Computed values

| Formula | Case | Method | Remark | Most favourable monolayer density in terms of energy per molecule (of 2.09, 2.61 and 3.49) [molecules/nm²] |
|---|---|---|---|---|
| clean rutile TiO2(110) | ordered monolayer of the sulfonic acid C10H5F17O3S (R-SO3H → RSO3* + H*, R = 1H,1H,2H,2H-perfluorodecyl, H* on a surface anion) | r2SCAN+rVV10 on rev-vdW-DF2 geometries | this kind of calculation missed its lab check; sensitive to the slab's thickness | 2.09 |